First-principles data

- the reactant complex of the gas-phase protolysis MoCp2Cl2 + CH3OH → Mo(CH3O)CpCl2 + CpH, singlet: PBE0-D3(BJ)//ωB97X-D3(BJ) (remark: not checked against measurements) H − H(separated reactants) at 298 K -40.6 kJ mol⁻¹